TiO2 with an amorphous structure, one H2O molecule, at one cell's bottleneck, centred 1.88 Å from the nearest atom of the undisturbed glass, closest contact H to O 1.32 Å by rev-vdW-DF2 on r2SCAN+rVV10 geometries (remark: not checked against measurements; a learned potential made the glass; for the intact gas, which may also react with the glass; the gas reacts beyond the saddle; a lower path may be missing) -> activation energy for permeation, from the gas phase to the top of the easiest path through the glass 1.53 eV, activation energy for diffusion, from the most stable site to the top of the easiest path through the glass 2.16 eV
HfAl2O5 with an amorphous structure, one He atom, at one cell's bottleneck, in a ring of 4 Al, 2 Hf and 6 O atoms, centred 1.83 Å from the nearest atom of the undisturbed glass, closest contact He to O 2.07 Å by PBE0-D3(BJ) on r2SCAN+rVV10 geometries (remark: not checked against measurements; a learned potential made the glass) -> activation energy for permeation, from the gas phase to the top of the easiest path through the glass 1.19 eV, activation energy for diffusion, from the most stable site to the top of the easiest path through the glass 1.06 eV
bond-switch-generated a-SiO2 of normal density, one triplet O2 molecule, at one cell's bottleneck, in a ring of 7 Si and 7 O atoms, centred 2.44 Å from the nearest atom of the undisturbed glass, closest contact O to O 2.51 Å by r2SCAN on r2SCAN+rVV10 geometries (remark: the same calculation in r2SCAN+rVV10 missed its lab check on average over such films; the glass is a bond-switching model; the search can miss sites where the gas takes an electron or reacts) -> activation energy for permeation, from the gas phase to the top of the easiest path through the glass 0.47 eV, activation energy for diffusion, from the most stable site to the top of the easiest path through the glass 0.56 eV
a-SiBCN containing 8 at.% H (Si28B24N54C8H10 cell), one CO molecule by rev-vdW-DF2 on r2SCAN+rVV10 geometries (remark: not checked against measurements; the glass is a bond-switching model; for the intact gas, which may also react with the glass; may be too low, as a cell with no path isn't counted) -> median Ea for permeation (highest transition state on the easiest route through the glass vs. the free gas, n = 4 cells) 1.06 eV